Calculated properties

crystal	system	functional	remark	result
gaseous IrOI	name: iodooxoiridium	binary-encounter-Bethe (BEB) theory on Hartree-Fock orbitals with an ωB97M-V threshold	not checked against measurements; its ionization threshold is unsure; a ground state's spin is unsure; spin-contaminated	total electron-impact ionization cross section at 10 eV 0.0407 Å²
gaseous SeMe(SH)	name: methyl(sulfanyl)selenium	binary-encounter-Bethe (BEB) theory on G0W0 levels//ωB97X-D3(BJ)	not checked against measurements	total electron-impact ionization cross section at 10 eV 0.309 Å²; total electron-impact ionization cross section at 12 eV 1.19 Å²; total electron-impact ionization cross section at 15 eV 2.87 Å²; total electron-impact ionization cross section at 20 eV 5.80 Å²; total electron-impact ionization cross section at 30 eV 9.53 Å²; total electron-impact ionization cross section at 50 eV 12.0 Å²
gaseous Si(iPr)4	name: tetraisopropylsilane	binary-encounter-Bethe (BEB) theory on G0W0 levels//ωB97X-D3(BJ)	not checked against measurements	total electron-impact ionization cross section at 10 eV 0.197 Å²; total electron-impact ionization cross section at 12 eV 1.17 Å²; total electron-impact ionization cross section at 15 eV 5.37 Å²; total electron-impact ionization cross section at 20 eV 14.8 Å²; total electron-impact ionization cross section at 30 eV 28.2 Å²; total electron-impact ionization cross section at 50 eV 38.4 Å²
gaseous P(NH2)3	name: triaminophosphine	binary-encounter-Bethe (BEB) theory on G0W0 levels//ωB97X-D3(BJ)	not checked against measurements	total electron-impact ionization cross section at 10 eV 0.340 Å²; total electron-impact ionization cross section at 12 eV 1.08 Å²; total electron-impact ionization cross section at 15 eV 2.48 Å²; total electron-impact ionization cross section at 20 eV 4.96 Å²; total electron-impact ionization cross section at 30 eV 8.62 Å²; total electron-impact ionization cross section at 50 eV 11.6 Å²
gaseous GaMe3(NH3)	name: amminetrimethylgallium	binary-encounter-Bethe (BEB) theory on G0W0 levels//ωB97X-D3(BJ)	not checked against measurements	total electron-impact ionization cross section at 10 eV 0.292 Å²; total electron-impact ionization cross section at 12 eV 0.971 Å²; total electron-impact ionization cross section at 15 eV 2.91 Å²; total electron-impact ionization cross section at 20 eV 6.69 Å²; total electron-impact ionization cross section at 30 eV 12.0 Å²; total electron-impact ionization cross section at 50 eV 16.2 Å²
gaseous IrI(CO)	name: carbonyliodoiridium	binary-encounter-Bethe (BEB) theory on G0W0 levels//ωB97X-D3(BJ)	not checked against measurements; a ground state's spin is unsure	total electron-impact ionization cross section at 10 eV 0.418 Å²; total electron-impact ionization cross section at 12 eV 1.74 Å²; total electron-impact ionization cross section at 15 eV 4.16 Å²; total electron-impact ionization cross section at 20 eV 7.42 Å²; total electron-impact ionization cross section at 30 eV 11.7 Å²; total electron-impact ionization cross section at 50 eV 14.6 Å²
gaseous C3F3	name: trifluoropropargyl radical	binary-encounter-Bethe (BEB) theory on G0W0 levels//ωB97X-D3(BJ)	not checked against measurements	total electron-impact ionization cross section at 10 eV 0.0327 Å²; total electron-impact ionization cross section at 12 eV 0.190 Å²; total electron-impact ionization cross section at 15 eV 0.753 Å²; total electron-impact ionization cross section at 20 eV 1.88 Å²; total electron-impact ionization cross section at 30 eV 4.41 Å²; total electron-impact ionization cross section at 50 eV 7.12 Å²
gaseous WF4(OH)	name: tetrafluoro(hydroxo)tungsten	binary-encounter-Bethe (BEB) theory on G0W0 levels//ωB97X-D3(BJ)	not checked against measurements	total electron-impact ionization cross section at 10 eV 0.0434 Å²; total electron-impact ionization cross section at 12 eV 0.144 Å²; total electron-impact ionization cross section at 15 eV 0.353 Å²; total electron-impact ionization cross section at 20 eV 1.96 Å²; total electron-impact ionization cross section at 30 eV 5.26 Å²; total electron-impact ionization cross section at 50 eV 8.71 Å²
gaseous RuO(OH)	name: hydroxooxoruthenium	binary-encounter-Bethe (BEB) theory on G0W0 levels//ωB97X-D3(BJ)	not checked against measurements; a ground state's spin is unsure	total electron-impact ionization cross section at 10 eV 0.276 Å²; total electron-impact ionization cross section at 12 eV 0.815 Å²; total electron-impact ionization cross section at 15 eV 1.90 Å²; total electron-impact ionization cross section at 20 eV 3.89 Å²; total electron-impact ionization cross section at 30 eV 6.55 Å²; total electron-impact ionization cross section at 50 eV 8.85 Å²
gaseous TeCl(OSiMe3)	name: chloro(trimethylsiloxo)tellurium	binary-encounter-Bethe (BEB) theory on G0W0 levels//ωB97X-D3(BJ)	not checked against measurements	total electron-impact ionization cross section at 10 eV 0.510 Å²; total electron-impact ionization cross section at 12 eV 1.32 Å²; total electron-impact ionization cross section at 15 eV 3.97 Å²; total electron-impact ionization cross section at 20 eV 9.47 Å²; total electron-impact ionization cross section at 30 eV 16.8 Å²; total electron-impact ionization cross section at 50 eV 22.3 Å²
gaseous MgEt2	name: diethylmagnesium	binary-encounter-Bethe (BEB) theory on G0W0 levels//ωB97X-D3(BJ)	not checked against measurements	total electron-impact ionization cross section at 10 eV 0.459 Å²; total electron-impact ionization cross section at 12 eV 1.26 Å²; total electron-impact ionization cross section at 15 eV 3.41 Å²; total electron-impact ionization cross section at 20 eV 7.31 Å²; total electron-impact ionization cross section at 30 eV 12.4 Å²; total electron-impact ionization cross section at 50 eV 15.9 Å²
gaseous SeI2	name: selenium diiodide	binary-encounter-Bethe (BEB) theory on G0W0 levels//ωB97X-D3(BJ)	not checked against measurements	total electron-impact ionization cross section at 10 eV 0.416 Å²; total electron-impact ionization cross section at 12 eV 2.05 Å²; total electron-impact ionization cross section at 15 eV 5.17 Å²; total electron-impact ionization cross section at 20 eV 9.13 Å²; total electron-impact ionization cross section at 30 eV 13.5 Å²; total electron-impact ionization cross section at 50 eV 15.7 Å²
gaseous MnBr(CO)4	name: bromotetracarbonylmanganese	binary-encounter-Bethe (BEB) theory on G0W0 levels//ωB97X-D3(BJ)	not checked against measurements	total electron-impact ionization cross section at 10 eV 0.234 Å²; total electron-impact ionization cross section at 12 eV 1.18 Å²; total electron-impact ionization cross section at 15 eV 2.71 Å²; total electron-impact ionization cross section at 20 eV 5.98 Å²; total electron-impact ionization cross section at 30 eV 11.9 Å²; total electron-impact ionization cross section at 50 eV 17.4 Å²
gaseous GeH(SiH3)	name: hydrido(silyl)germanium	binary-encounter-Bethe (BEB) theory on G0W0 levels//ωB97X-D3(BJ)	not checked against measurements	total electron-impact ionization cross section at 10 eV 0.340 Å²; total electron-impact ionization cross section at 12 eV 1.14 Å²; total electron-impact ionization cross section at 15 eV 2.87 Å²; total electron-impact ionization cross section at 20 eV 5.41 Å²; total electron-impact ionization cross section at 30 eV 8.36 Å²; total electron-impact ionization cross section at 50 eV 9.73 Å²
gaseous Zn(OAc)	name: (acetato)zinc	binary-encounter-Bethe (BEB) theory on G0W0 levels//ωB97X-D3(BJ)	not checked against measurements	total electron-impact ionization cross section at 10 eV 0.211 Å²; total electron-impact ionization cross section at 12 eV 0.565 Å²; total electron-impact ionization cross section at 15 eV 1.47 Å²; total electron-impact ionization cross section at 20 eV 3.43 Å²; total electron-impact ionization cross section at 30 eV 6.53 Å²; total electron-impact ionization cross section at 50 eV 9.50 Å²
gaseous GaCl	name: gallium monochloride	binary-encounter-Bethe (BEB) theory on G0W0 levels//ωB97X-D3(BJ)	not checked against measurements	total electron-impact ionization cross section at 10 eV 0.0196 Å²; total electron-impact ionization cross section at 12 eV 0.470 Å²; total electron-impact ionization cross section at 15 eV 1.65 Å²; total electron-impact ionization cross section at 20 eV 3.41 Å²; total electron-impact ionization cross section at 30 eV 5.40 Å²; total electron-impact ionization cross section at 50 eV 6.79 Å²
gaseous Ni(MeCp)H	name: hydrido(methylcyclopentadienyl)nickel	binary-encounter-Bethe (BEB) theory on G0W0 levels//ωB97X-D3(BJ)	not checked against measurements	total electron-impact ionization cross section at 10 eV 0.373 Å²; total electron-impact ionization cross section at 12 eV 1.23 Å²; total electron-impact ionization cross section at 15 eV 2.98 Å²; total electron-impact ionization cross section at 20 eV 6.58 Å²; total electron-impact ionization cross section at 30 eV 12.0 Å²; total electron-impact ionization cross section at 50 eV 16.7 Å²
gaseous GeH3Ph	name: phenylgermane	binary-encounter-Bethe (BEB) theory on G0W0 levels//ωB97X-D3(BJ)	not checked against measurements	total electron-impact ionization cross section at 10 eV 0.229 Å²; total electron-impact ionization cross section at 12 eV 1.02 Å²; total electron-impact ionization cross section at 15 eV 3.37 Å²; total electron-impact ionization cross section at 20 eV 7.64 Å²; total electron-impact ionization cross section at 30 eV 13.7 Å²; total electron-impact ionization cross section at 50 eV 18.1 Å²
gaseous TiCpBr2	name: dibromo(cyclopentadienyl)titanium	binary-encounter-Bethe (BEB) theory on G0W0 levels//ωB97X-D3(BJ)	not checked against measurements	total electron-impact ionization cross section at 10 eV 0.185 Å²; total electron-impact ionization cross section at 12 eV 1.78 Å²; total electron-impact ionization cross section at 15 eV 5.22 Å²; total electron-impact ionization cross section at 20 eV 10.7 Å²; total electron-impact ionization cross section at 30 eV 17.9 Å²; total electron-impact ionization cross section at 50 eV 23.1 Å²
gaseous NS	name: nitrogen monosulfide	binary-encounter-Bethe (BEB) theory on G0W0 levels//ωB97X-D3(BJ)	not checked against measurements	total electron-impact ionization cross section at 10 eV 0.0717 Å²; total electron-impact ionization cross section at 12 eV 0.227 Å²; total electron-impact ionization cross section at 15 eV 0.658 Å²; total electron-impact ionization cross section at 20 eV 1.78 Å²; total electron-impact ionization cross section at 30 eV 3.40 Å²; total electron-impact ionization cross section at 50 eV 4.73 Å²
gaseous SnEt4	name: tetraethyltin	binary-encounter-Bethe (BEB) theory on G0W0 levels//ωB97X-D3(BJ)	not checked against measurements	total electron-impact ionization cross section at 10 eV 0.335 Å²; total electron-impact ionization cross section at 12 eV 1.36 Å²; total electron-impact ionization cross section at 15 eV 4.51 Å²; total electron-impact ionization cross section at 20 eV 11.5 Å²; total electron-impact ionization cross section at 30 eV 21.2 Å²; total electron-impact ionization cross section at 50 eV 28.3 Å²
gaseous SiH2(tBu)	name: (tert-butyl)dihydridosilicon	binary-encounter-Bethe (BEB) theory on G0W0 levels//ωB97X-D3(BJ)	not checked against measurements	total electron-impact ionization cross section at 10 eV 0.294 Å²; total electron-impact ionization cross section at 12 eV 0.799 Å²; total electron-impact ionization cross section at 15 eV 2.56 Å²; total electron-impact ionization cross section at 20 eV 6.45 Å²; total electron-impact ionization cross section at 30 eV 11.8 Å²; total electron-impact ionization cross section at 50 eV 15.7 Å²
gaseous V(NtBu)H3	name: (tert-butylimido)trihydridovanadium	binary-encounter-Bethe (BEB) theory on Hartree-Fock orbitals with an ωB97M-V threshold	not checked against measurements; its ionization threshold is unsure	total electron-impact ionization cross section at 10 eV 0.00390 Å²; total electron-impact ionization cross section at 12 eV 0.428 Å²; total electron-impact ionization cross section at 15 eV 1.92 Å²; total electron-impact ionization cross section at 20 eV 5.69 Å²; total electron-impact ionization cross section at 30 eV 11.2 Å²; total electron-impact ionization cross section at 50 eV 15.8 Å²
gaseous BiMe	name: methylbismuth	binary-encounter-Bethe (BEB) theory on G0W0 levels//ωB97X-D3(BJ)	not checked against measurements	total electron-impact ionization cross section at 10 eV 0.834 Å²; total electron-impact ionization cross section at 12 eV 1.88 Å²; total electron-impact ionization cross section at 15 eV 3.24 Å²; total electron-impact ionization cross section at 20 eV 5.30 Å²; total electron-impact ionization cross section at 30 eV 7.67 Å²; total electron-impact ionization cross section at 50 eV 8.88 Å²